First-principles data

Formula & Space group & Case & Method & Result \\
\hline
FeCo$_{2}$Sn$_{3}$ & Cmmm & - & r²SCAN & shear modulus of elasticity 58 GPa; Young's modulus 149 GPa \\
AgZrO3 & P21/c & - & r²SCAN & magnetic moment per atom 0.00 μB/atom \\
Ir3B & R-3c & (02-21) surface & r²SCAN & surface formation energy 2.16 J m⁻² \\
Au$_{7}$Sn$_{2}$C & P$\bar{3}$ & - & r²SCAN & mass density 13.39 g/cm³; decomposition energy ΔE$_{d}$ (compound minus competing phases) 288 meV atom⁻¹; cohesion energy 3.57 eV per atom; N(E$_{F}$) 0.25 per eV per atom \\
BaZnSbTe$_{4}$ & P2/c & - & r²SCAN & E$_{form}$ -0.77 eV per atom \\
FePd$_{6}$Au & Fm$\bar{3}$m & double counting: fixed, bands: r2scan, kelvin: 600 & r2SCAN+DMFT at 600 K with a fixed double counting, paramagnetic & DMFT-calculated electronic gap of the paramagnet 0.0 eV; maximum persistent local moment μ$_{loc}$ (one Cartesian component, paramagnetic DMFT) 3.23 μ_B; max. local √⟨m_z²⟩ (DMFT) 3.32 μ_B \\
CaTiC & Cmcm & - & r²SCAN & mass density 2.57 g/cm³; cohesion energy 5.39 eV per atom \\
TiGe$_{3}$ & P2$_{1}$/m & - & r²SCAN & decomposition energy ΔE$_{d}$ (compound minus competing phases) 64 meV atom⁻¹; cohesion energy 4.35 eV per atom; N(E$_{F}$) 0.17 per eV per atom \\
spinel MgTi$_{2}$O$_{4}$ & - & spin-paired calculation & r²SCAN & average volume per atom 10.8 Å^3/atom \\
CsPbBSe$_{3}$ & P6$_{3}$/mmc & - & HSE06 & calculated bandgap 0.97 eV \\
Al2TaO5 & P1 & - & r²SCAN & mass density 6.73 g/cm³; decomposition energy ΔE$_{d}$ (compound minus competing phases) 62 meV atom⁻¹; cohesion energy 6.77 eV per atom \\
Sc$_{2}$GeSe$_{4}$ & Fd$\bar{3}$m & - & HSE06 & calculated bandgap 1.26 eV \\
Co$_{2}$PdZn$_{2}$ & P4$_{1}$2$_{1}$2 & - & r²SCAN & largest atom-resolved magnetic moment 1.81 μ_B; saturation magnetisation μ_0M_s 0.61 T; unsigned degree of spin polarisation at E$_{F}$ 45 %; energy of the lowest non-ferromagnetic order relative to the ferromagnetic state 25 meV per magnetic atom \\
YVO4 & I41/amd & - & G₀W₀@r2SCAN, before the exciton & calculated G₀W₀ quasiparticle gap (excitonic effects neglected) 5.20 eV \\
NaZnAl$_{2}$N$_{3}$ & Pmn2$_{1}$ & - & r²SCAN & average volume per atom 11.9 Å^3/atom \\
SrCaMoO$_{5}$ & P2$_{1}$2$_{1}$2$_{1}$ & - & r²SCAN & calculated bandgap 3.27 eV \\
TcRu3 & Pmma & - & r²SCAN & K$_{0}$ 337 GPa \\
Tl$_{4}$Sb$_{4}$TeS$_{7}$ (10$\bar{1}$) & P1 & - & r2SCAN+rVV10 & surface formation energy 0.33 J m⁻² \\
W3Ge & C2/m & no spin & r²SCAN & average volume per atom 15.7 Å^3/atom \\
Mn$_{4}$Al$_{9}$ & Fmm2 & - & r²SCAN & average volume per atom 14.6 Å^3/atom \\
LaNbS$_{4}$ & Fmm2 & - & r2SCAN+rVV10 & E$_{form}$ -1.43 eV per atom \\
BiTiOsO$_{6}$ (11$\bar{1}$) & P2$_{1}$ & - & r²SCAN & surface formation energy 0.97 J m⁻² \\
Li2PtCu & Fm-3m & (110) surface & r²SCAN & workfunction 3.50 eV \\
Cr2(OH)3Cl3 & Cm & - & r2SCAN+U & average volume per atom 14.1 Å^3/atom \\